Calculated properties

Crystal & Space group & Theory & Shear modulus G [GPa] & Young's modulus E [GPa] \\
\hline
KNaZn2As2 & P-3m1 & r²SCAN+rVV10 & 28 & 69 \\